According to RPBE ΔSCF on r2SCAN+rVV10 geometries, a surface Rh atom (bonded to 9 Rh, and to C and Mg of the adsorbate; 0.2 Å above the adsorbate-free surface's top heavy atom) beside intact adsorbed MgCp2 on bare Rh(111) (coverage 1.01 per nm²) (remark: its lab check passed, but had no case like this; partly dissociated, with a bond stretched by over 18%; at best metastable, as a reacted form is lower) has a Rh 3d5/2 binding energy (referenced to the Fermi level, calibrated to one measured line) of 306.90 eV and a Rh 3d5/2 core-level shift with respect to the substrate line of -0.32 eV.